Simulation summary

DFT-PBEsol run on MgAl (space group Fd-3m, #227), (001) facet, 6.4 Å thin film (remark: doubtful) finished: density of states N(E) averaged over approximately E_F ± 0.2 eV = 0.547 states/eV per atom
PBEsol+D3(BJ) run on InAlSe2, 2D form finished: ΔE_f = -0.3 eV/atom
r²SCAN+rVV10 run on α-quartz SiO2, (0001) facet, 9.2 Å thin film finished: IP = 8.8 eV [lab value: SiO2 (amorphous): ionisation energy = 9.4 eV]
LAK run on InGaP2 (space group P3m1, #156), (11-20) facet, 10.0 Å thin film (remark: doubtful: it includes the strain energy of another functional's geometry) finished: surface energy = 0.7 J m-2
PET-MAD-S 1.6 (machine-learned potential) run on InGa2P3 (space group Cmc21, #36) finished: ΔE_f = -0.4 eV/atom
PBE+D3(BJ) run on Pt2STe (space group R3m, #160), 2D form, 1-layer slab finished: energy of cleavage = 1.0 J m-2
WC run on MnVO4 (space group Pmn21, #31), (100) facet, 4.3 Å thin film (remark: doubtful: it includes the strain energy of another functional's geometry) finished: surface energy = 1.2 J m-2
DFT-PBEsol run on Si3Ge5 (space group P3m1, #156), germanium-site phosphorus (PGe) (site 3 of 5), 5% P doping (remark: doubtful) finished: total spin moment m_s of the cell = 0.295 Bohr magnetons, maximum spin magnetic moment on a single atom = 0.012 Bohr magnetons
HSE06@PBE run on GeHfO4 (space group P63mc, #186) finished: theoretical widest DOS gap near the Fermi level E_F = 6.279 eV, theoretical HOMO-LUMO energy gap ΔE_HL = 6.279 eV
DFT-PBEsol run on Cs2AgYCl6 (space group I4/mmm, #139), chlorine-site sulfur (SCl), 1 out of 18 finished: unit-cell parameter a = 7.418 Å, c lattice constant = 10.69 Å, average nearest-neighbor distance at the 2-coordinate dopant site = 2.523 Å, lattice volume change on a per-atom basis = -0.334 %
DFT-PBEsol run on PdFe (space group R-3m) finished: density of states N(E) averaged over approximately E_F ± 0.2 eV = 0.945 states/eV per atom, Fermi-surface average of v_F = 3.589 10⁵ m/s, electron spin polarization in an energy window around E_F = -70.49 %, maximum spin magnetic moment on a single atom = 3.006 Bohr magnetons [lab value: PdFe (CuAuI type, P4/mmm): ordered moment = 2.85 μB (for Fe)]
DFT-PBEsol run on Ag3Cd (space group P63/mmc, #194), (0001) facet, 7.1 Å thin film finished: work function Φ = 4.5 eV
DFT-PBEsol run on Au (space group I4/mmm, #139), (001) facet, 8.6 Å thin film finished: surface energy = 1.4 J m-2 [lab value: Au (Fm-3m): mean surface energy = 1.4 J/m² (solid-vapor)]
HSE06@PBE run on GaAlO3 (space group R-3, #148), (0001) facet, 8.9 Å thin film finished: electron affinity χ = 2.7 eV
HSE06@PBE run on In2AlGa3Se4S2, 2D form (remark: doubtful) finished: IP = 6.2 eV
optB88-vdW run on Nb2S3Se (space group P-6m2, #187), neutral missing sulfur atom (VS) (site 2 of 3), supercell size: 36 atoms (remark: doubtful) finished: density of states N(E) averaged over approximately E_F ± 0.4 eV = 0.657 states/eV per atom